Simulation summary

crystal; space group; theory; result; observed
K2MoO4; C2/m; r2SCAN; "density 3.12 g/cm³; energy above competing phases -135 meV/atom; cohesive energy 4.95 eV/atom"; density = 3.105 g/cm³ (monoclinic, X-ray powder diffraction)
PtSrSi; P6₃/mmc; r2SCAN; formation energy -0.97 eV per atom; -
titanium dioxide-II; -; PBE; formation energy -3.02 eV per atom; TiO2 (phase not stated): formation enthalpy = -938 kJ/mol, or -3.24 eV/atom
Al₃Fe₅W₂; R3̄m; r2SCAN; "density 9.41 g/cm³; cohesive energy 5.10 eV/atom; states at Fermi level 0.44 per eV per atom"; -